DFT results

[r2SCAN+rVV10] WSe2(0001) [P6_3/mmc] covered by Pt2B(0001) [P6_3/mmc]: minimum interfacial distance = 2.73 angstrom, interface dipole = 0.830 eV